DFT results

1. a-Al2O3 with an areal fluorine density of 7.2×10¹⁴ cm⁻², ligand transfer F* + Zn(C2H5)2 → C2H5* + ZnF(C2H5), which hands C2H5 to a top Al atom (originally bonded to 2 O and 2 F), 1.11 nm² surface cell: rev-vdW-DF2//r2SCAN+rVV10 (remark: r2SCAN+rVV10 missed its lab check on barriers; a more strongly bound state lies off this path; one patch of a glass that a learned potential made; the surface is metastable, as it has a lower form) overall barrier (largest rise from any state to a later one, desorption included) 1.18 eV